Calculated properties

Crystal, Case, Theory, Remark, Result
pristine RuO2(110), "reaction HfCl4 → HfCl3* + Cl* at a full inhibitor layer of aniline (bound by aniline → C6H6N* + H*; 1.7 per nm²), lateral cell area 1.18 nm², under 10 Pa of gas", transition-state theory on r²SCAN+rVV10, "not checked against measurements; an unconfirmed saddle; r2SCAN+rVV10's magnetism here may be an artefact; the inhibitors move aside, over an unknown barrier; with estimated vibrations", "Arrhenius activation energy of the reaction from the adsorbed state (250 °C) 0.41 eV; log10 of the prefactor of the reaction from the adsorbed state in s⁻¹ (250 °C) 13.1; log10 of the rate constant of the reaction from the adsorbed state in s⁻¹ (250 °C) 9.2; log10 of the reverse rate constant in s⁻¹ (250 °C) 10.1; log10 of the forward rate per site in s⁻¹, ignoring the reverse reaction (250 °C) 4.1"
non-crystalline Si3N4 with 4.3 surface NH2 and 4.3 surface NH per square nanometer, "reaction N-H* + Mn(iPr-amd)2 → N-Mn(iPr-amd)* + HiPr-amd (Mn(iPr-amd)2 = bis(N,N'-diisopropylacetamidinato)manganese), lateral cell area 2.33 nm², under 10 Pa of gas", transition-state theory on optB88-vdW//r²SCAN+rVV10, r2SCAN+rVV10 missed its lab check on sticking probabilities; a higher saddle may lie on the way; its edge-sharing tetrahedra may be unusually reactive; one patch of a glass that a learned potential made; the adsorbed molecule has a nearly broken bond; the slab has a lower form, Arrhenius activation energy of the reaction from the adsorbed state (250 °C) 0.07 eV; log10 of the rate constant of the reaction from the adsorbed state in s⁻¹ (250 °C) 12.2
"AlN(0001), with NH2 on three in four of the top Al atoms and NH3 on the rest, carrying the product of N-H* + Ru(EtCp)(dmpd) → N-Ru(EtCp)* + Hdmpd", "reaction Ru(EtCp)* + H2 → RuH* + EtCpH, lateral cell area 1.00 nm², under 10 Pa of gas", transition-state theory on rev-vdW-DF2//r²SCAN+rVV10, not checked against measurements; a lower path may exist; a structure isn't fully relaxed; the polar slab has an unscreened field; the precursor's own reaction is doubtful; the saddle covers only part of the step; the saddle may be that of another motion, "Arrhenius activation energy of the reaction from the adsorbed state (250 °C) 2.07 eV; log10 of the rate constant of the reaction from the adsorbed state in s⁻¹ (250 °C) -8.1; log10 of the reverse rate constant in s⁻¹ (250 °C) 6.4; log10 of the forward rate per site in s⁻¹, ignoring the reverse reaction (250 °C) -14.5"
clean Ru(0001), "reaction Si(OH)(OtBu)3 → C12H27O4Si* + H* (by O-H scission; Si(OH)(OtBu)3 = tris(tert-butoxy)(hydroxy)silane) at a full inhibitor layer of butanethiol (bound by BuSH → C4H9S* + ½ H2; 5.7 per nm²), lateral cell area 1.57 nm², under 10 Pa of gas", transition-state theory on rev-vdW-DF2//r²SCAN+rVV10, "not checked against measurements; a surface atom is drawn up, over an unknown barrier; from a constrained structure, not a true saddle; with estimated vibrations", Arrhenius activation energy of the reaction from the adsorbed state (250 °C) 7.42 eV; log10 of the rate constant of the reaction from the adsorbed state in s⁻¹ (250 °C) -58.0; log10 of the reaction probability per collision (250 °C) -72.6